| Formula | Space group | Functional | Result |
|---|---|---|---|
| AuK4I2Cl | P2/m | mTASK | computed smallest direct gap 5.893 eV |
| Al3GaInAs5 | Imm2 | HSE06 | computed band gap 1.9 eV |